First-principles data

With DFT-r2SCAN, we obtain for rhombohedral Cu₅Co₃ (R3̄m, rhombohedral) a shear modulus μ of 71 GPa and a Young modulus of 189 GPa.
With DFT-PBEsol, we obtain for cubic ordered Hf₀.₅Zr₀.₅Cr₂ (F4̄3m, cubic) a shear modulus μ of 64 GPa and a Young modulus of 174 GPa.
Calculations on NaCaFeO2F2 (P4/nmm) with r2SCAN+U yield a shear modulus μ of 40 GPa and a Young modulus of 105 GPa.
With DFT-r2SCAN, we obtain for tetragonal Cu₂Nd₂SrO₆ (I4/mmm, tetragonal) a shear modulus μ of 70 GPa and a Young modulus of 180 GPa.
With r2SCAN+rVV10, we obtain for Na2HgGe (Cmcm) a shear modulus μ of 15 GPa and a Young modulus of 39 GPa.
With DFT-r2SCAN, we obtain for orthorhombic Al₃GaLiAs₃Se₂ (Imm2, orthorhombic) a shear modulus μ of 32 GPa and a Young modulus of 80 GPa.
Calculations on hexagonal Pd₂Mn₃Ca (P6/mmm, hexagonal) with DFT-r2SCAN yield a shear modulus μ of 41 GPa and a Young modulus of 105 GPa.
With r2SCAN+rVV10, we obtain for HoOF (R-3m) a shear modulus μ of 76 GPa and a Young modulus of 198 GPa.